Simulation summary

Within PBEsol+DMFT, a (0001)-oriented MoIr<sub>3</sub> surface (space group P6<sub>3</sub>/mmc) (d<sub>slab</sub> = 4.4 Å) is found to have a maximum long-time d-shell magnetic moment in the paramagnetic phase of 0.102 μ_B, a maximum equal-time d-shell moment of 1.798 μ_B and an effective mass enhancement of 1.028.
Within r2SCAN+D3(BJ), a nanosheet of SiP (space group R-3m) (1-layer) is found to have a cleavage energy E<sub>cl</sub> of 0.3 J m-2.
a (100)-oriented Au<sub>2</sub>AgIn surface (space group I-4m2) (d<sub>slab</sub> = 6.1 Å) was studied in HSE06, where its DOS near E<sub>F</sub> (about ±0.2 eV) equals 0.304 states/eV per atom.
Substitutional Mg on the Ti site (Mg<sub>Ti</sub>) in D022 TiAl<sub>3</sub> (space group I4/mmm) (11.1% Mg substitution) was studied in PBEsol, where its DOS near E<sub>F</sub> (about ±0.4 eV) equals 0.436 states/eV per atom.
A neutral Cr antisite on the Ga site (Cr<sub>Ga</sub>) in V<sub>4</sub>Cr<sub>3</sub>Ga (space group P4/mmm) (32-atom host supercell) was studied in PBEsol, where its DOS near E<sub>F</sub> (about ±0.4 eV) equals 0.927 states/eV per atom.
A neutral Te vacancy (V<sub>Te</sub>) in a sheet of ZrTeS<sub>4</sub> (36-atom host supercell) was studied in HSE06, where its EA equals 6.6 eV.
Ca<sub>3</sub>Hf<sub>2</sub>SnN<sub>6</sub> (space group C2/m) was studied in LAK, where its average volume per atom equals 13 Å³ per atom.
BaSrPd<sub>2</sub>Ga<sub>2</sub> (space group P-3m1) was studied in r2SCAN, where its DOS near E<sub>F</sub> (about ±0.4 eV) equals 0.703 states/eV per atom.
The neutral C interstitial (C<sub>i</sub>) in TiTaCu (space group P4/nmm) (24-atom host supercell) was studied in BLYP, where its DOS near E<sub>F</sub> (about ±0.4 eV) equals 0.849 states/eV per atom.
Within PBEsol, BaRhTeO6 (space group P312) (remark: without LO-TO splitting) is found to have a highest-frequency Γ mode without LO–TO splitting of 645 cm-1.
Within PBEsol, a (010)-oriented Ge<sub>4</sub>S<sub>2</sub>SeTe surface (space group P2<sub>1</sub>/m) (d<sub>slab</sub> = 3.9 Å) is found to have an average nearest-neighbor distance of 2.486 Å, a slab thickness between the outermost nuclei of 2.345 Å and a shortest interatomic distance d<sub>min</sub> of 2.403 Å.
DyY<sub>2</sub>PdIn<sub>5</sub> (space group Amm2) was studied in MACE-MPA-0 (machine-learned potential), where its average volume per atom equals 25 Å³ per atom.